Simulation summary

Formula & System & Theory & Remark & Bond length averaged over the stretching bonds [Å] & Cartesian interatomic force constant along the bond [eV/Å²] & Participation of the named motion in the band [%] \\
\hline
hydroxylated α-cristobalite SiO$_{2}$(101) (single silanols, 4.9 OH/nm²) & band of the Hf-O stretch of OH bonded to Hf (mixed with the bend of OH bonded to Hf; the 2nd highest in wavenumber of 3 such; one mode per cell) at the reacting site after the step O-HfCl(OH)2* + H2O → O-Hf(OH)3* + HCl (earlier: HfCl4 binds at O-H and loses Cl as HCl, then H2O replaces the grafted group's Cl with OH, releasing HCl (twice)), cell covering 1.6 square nanometres & r²SCAN+rVV10 & the product may have lower forms & 1.988 & 17.1 & 54 \\